Calculations on the As_Ga substitutional defect near the Al2O3/In0.5Ga0.5As(001) interface (cation-terminated In0.5Ga0.5As face) (9.3 Å into the In0.5Ga0.5As from interface 2, the lower cation-terminated (001) face of In0.5Ga0.5As against Al2O3, at a site bonded to 4 As) with HSE06 (remark: one site in one model; this method missed its lab check) yield an isotropic hyperfine coupling constant A_iso of the 75As nucleus with the most spin density, charge state +1 of 248.7 MHz.